Within TASK, an O vacancy with added NH near the interface of amorphous SiO2 on β-Ga2O3(-201) (1.0 Å into the β-Ga2O3 from interface 1) (remark: one site in one model; the passivant doesn't stay bonded at the defect; the same calculation in HSE06 missed its lab check) is found to have a (+1/0) charge transition level above the VBM of β-Ga2O3 of 0.55 eV.
Within HSE, W on Ga's site near the interface of amorphous Al2O3 on β-Ga2O3(-201) (0.3 Å into β-Ga2O3 from interface 1) (remark: one site in one model; one charge is only metastable) is found to have a (+1/0) charge transition level above the VBM of β-Ga2O3 of 4.71 eV.